According to r²SCAN+rVV10 shifted to the HSE06 gap, alpha-gallium germanium telluride has a calculated absorption threshold measured from the band-gap energy of 0.75 eV, a photon energy hν at the 10 per micron onset of direct absorption of 2.52 eV, an α_direct at λ = 589 nm of 6.2 per μm and an ideal solar cell efficiency η (thickness L = 0.5 μm, direct absorption) of 17.1 %.